NpBr4 (space group I41/amd, tetragonal), ε_biax = +0.75% in the (100) plane
functional: HSE06 hybrid DFT
magnetic moment per atom: 0.60 μ_B/atom

Zn3Rh12Cr (space group P4/mmm, tetragonal), fixed CrPt12Zn3 cell
functional: r2SCAN meta-GGA
magnetic moment per atom: 0.11 μ_B/atom

CoZr4N5 (space group I4/m), spins ferromagnetic
functional: GGA-PBEsol
magnetic moment per atom: 0.25 μ_B/atom

Ga4Pt5Mn (space group P4/mmm, tetragonal)
functional: HSEsol
magnetic moment per atom: 0.46 μ_B/atom